DFT results

* ZrMo7 (space group P4/mmm): r2SCAN meta-GGA formation enthalpy -0.01 eV/atom
* NaTl3 (space group I4/mmm): r2SCAN meta-GGA formation enthalpy -0.10 eV/atom
* V₅GaC₂ (space group Cmcm), NM calculation: r²SCAN+rVV10 formation enthalpy -0.49 eV/atom
* orthorhombic LaYO₃: r²SCANh formation enthalpy -3.79 eV/atom
* Ga₂Se₅ (space group C2/c): HSE06+D3 formation enthalpy -0.48 eV/atom
* Bi8S3 (space group R-3m): r2SCAN meta-GGA formation enthalpy -0.16 eV/atom
* Li₂Sr₂Ge₃ (space group Cmcm): DFT (PBEsol) formation enthalpy -0.53 eV/atom
* LuCuTe2 (space group P3m1): r²SCANh formation enthalpy -1.04 eV/atom
* LaZn₉Al₂ (space group I4₁/amd): DFT-LDA formation enthalpy -0.22 eV/atom
* SrCaYBiO₆ (space group P1̄): r2SCAN meta-GGA formation enthalpy -2.66 eV/atom
* LuWN₂ (space group Pnma): r²SCAN+rVV10 formation enthalpy -1.37 eV/atom
* Cu₂MoO₄ (space group I4₁/amd): r²SCAN+U formation enthalpy -1.29 eV/atom
* Ti₃TcRh₂ (space group P4/mmm): r2SCAN meta-GGA formation enthalpy -0.81 eV/atom
* Mg₂(BO₃)F (space group Pnma): r2SCAN meta-GGA formation enthalpy -3.10 eV/atom
* NaZn(SO₄)F (space group C2/c): r2SCAN meta-GGA formation enthalpy -1.95 eV/atom
* Y4AuTe3 (space group Pm-3m): r²SCAN+rVV10 formation enthalpy -1.33 eV/atom
* Cu₂GaAlS₄ (space group I4̄): r2SCAN meta-GGA formation enthalpy -0.84 eV/atom
* Ba₃Pd₄Sb₄ (space group C2/m): r2SCAN meta-GGA formation enthalpy -0.96 eV/atom
* Ta₅Ge₃ (space group I4/mcm): r2SCAN meta-GGA formation enthalpy -0.40 eV/atom
* Mo₂Si₄O₇(PO₄)₄ (space group P1̄): r²SCAN+U formation enthalpy -2.59 eV/atom
* Mn₄FeGe (space group C2/m): r2SCAN meta-GGA formation enthalpy -0.08 eV/atom
* Pd₂AgGa (space group P4/mmm): r2SCAN meta-GGA formation enthalpy -0.45 eV/atom
* SrC₄H₄O₆·H₂O (space group P2₁): r²SCAN+rVV10 formation enthalpy -1.23 eV/atom
* Sn₅Te₄S (space group R3m): r²SCAN+rVV10 formation enthalpy -0.30 eV/atom
* AgI₄ (space group P1): r²SCAN+rVV10 formation enthalpy -0.09 eV/atom
* Tb₂SnS₅ (space group Pbam): r2SCAN meta-GGA formation enthalpy -1.68 eV/atom
* Cd₂Sn₂AsP₃ (space group C2): r²SCAN+rVV10 formation enthalpy -0.17 eV/atom
* CaAg₆Ge₂ (space group P4/mmm): r²SCAN+rVV10 formation enthalpy -0.15 eV/atom
* HfCuSi (space group Pnma): r2SCAN meta-GGA formation enthalpy -0.64 eV/atom
* BaMn₂O(AsO₄)₂ (space group C2): r²SCAN+U formation enthalpy -1.99 eV/atom
* Lu₃SbO₇ (space group Cmcm): r2SCAN meta-GGA formation enthalpy -3.20 eV/atom
* NdPdBr (space group P3̄m1): r²SCAN+rVV10 formation enthalpy -1.37 eV/atom